crystal	symmetry	system	theory	result
Ni9PtFe2	P4/mmm	+1.5% biaxial strain in the (100) plane	MACE-MPA-0 (machine-learned potential)	energy relative to the unstrained cell 4.017 meV/atom; mean in-plane stress, positive in tension 3.602 GPa
AlInAsSb	R3m	-2.4% biaxial strain in the (0001) plane	PET-OMAD-S (machine-learned potential)	energy relative to the unstrained cell 11.75 meV/atom; mean in-plane stress, positive in tension -2.851 GPa
Hf3ZrSe8	-	sheet, +0.75% biaxial strain in its plane	r2SCAN	energy relative to the unstrained cell 1.150 meV/atom; mean in-plane stress, positive in tension 0.653 N/m
VGeSi	F222	+2.4% biaxial strain in the (010) plane	PET-OMat-S (machine-learned potential)	energy relative to the unstrained cell 18.15 meV/atom; mean in-plane stress, positive in tension 8.373 GPa